First-principles data

- amorphous InGaZnO$_{4}$ with a surface OH density of 6.9 nm⁻², band of the C-N stretch of NH bonded to C and Si (mixed with the rock of CH3 bonded to C; Si-N stretch of NH bonded to C and Si; one mode per cell) at the reacting site before the step O-H* + O-SiH2(NHtBu)* → (O)2SiH2* + tBuNH2 (earlier: SiH2(NHtBu)2 binds at O-H and loses NHtBu as tBuNH2), 1.2 nm² cell: rev-vdW-DF2 (remark: not checked against measurements; one small patch, and a learned potential made the glass) surface-normal component of the infrared intensity per cell 3.8 km/mol
- clean Si(111)-2×2 with adatoms, band of the symmetric As-H stretch of AsH2 bonded to Si (one mode per cell) at the reacting site after the step AsH3(g) → AsH2* + H* (at an adatom and the nearest rest atom (bare Si and bare Si)), 1.5 nm² cell: GGA-PBEsol (remark: not checked against measurements; the product may have lower forms; rough, from few k-points) IR intensity per cell summed over both in-plane directions 33 km/mol